DFT results

r2SCAN run on Sr2CaAl [P4mm] finished: elastic constant C11 = 42.5 GPa, elastic constant C12 = 5.6 GPa, elastic constant C13 = 11.0 GPa, elastic constant C33 = 38.1 GPa, elastic constant C44 = 15.6 GPa, elastic constant C66 = 15.1 GPa
r2SCAN run on NbTa3C [C2/m] finished: elastic constant C11 = 330 GPa, elastic constant C12 = 174 GPa, elastic constant C13 = 131 GPa, elastic constant C22 = 373 GPa, elastic constant C23 = 149 GPa, elastic constant C33 = 362 GPa